Simulation summary

polar Pca2₁ HfO₂ containing Sc on 6.25% of cation sites together with compensating O-site vacancies on 1.56% of O sites, epitaxially strained to the (001) plane of the polar phase at 0% biaxial strain, in its own lowest-energy orientation, single Hf₃₀Sc₂O₆₃ SQS; DFT (r2SCAN) (remark: not checked against measurements); energy referenced to the polar Pca21 film 0.0 meV per formula unit